Calculations on the (10-12) surface of AlB2-type ZrB2 (P6/mmm) with r2SCAN yield a work function of 3.85 eV. As measured, ZrB2 (P6/mmm) has a work function of 3.74 eV (298 K).
Calculations on Hf4Zr3N (P1, no. 1) with r2SCAN yield a volume of 20.2 Å³/atom.
Calculations on ScCuGe (F-43m, no. 216) with the relaxation of a second structure type (r2SCAN) yield a theoretical change of the functional's gap to the ZrBeSi-type form of 0.00 eV and a change of volume to the ZrBeSi-type form of -4.3 %.
With r2SCAN, we obtain for BeAlBON2 (R3m, no. 160) a shear modulus of 248 GPa and a Young's modulus of 575 GPa.
Calculations on Cu2TaAl (P4/nmm, no. 129) with r2SCAN yield a volume of 13.8 Å³/atom.
With r2SCAN, we obtain for BaAu2SiS4 (C222_1, no. 20) a formation energy of -1.00 eV/atom.
Calculations on the (001) surface of MnFe3PdB4 (P42mc) with r2SCAN yield a surface energy of 1.88 J/m2.
With r2SCAN+rVV10, we obtain for AuGaTiS4 (P-1) a density of 4.54 g/cm³, an energy above competing phases of 128 meV/atom and a cohesive energy of 4.26 eV/atom.
Calculations on BaLa2Ga2As4 (C2/c) with r2SCAN yield a volume of 27.7 Å³/atom.
With r2SCAN+rVV10, we obtain for BiCu(CO3)2 (P2_1, no. 4) a theoretical least direct gap of 2.17 eV.
With r2SCAN, we obtain for NaTaWN4 (I-4) a volume of 17.8 Å³/atom.
With r2SCAN, we obtain for LaFe2SbO6 (Cmc2_1, no. 36) a volume of 12.3 Å³/atom.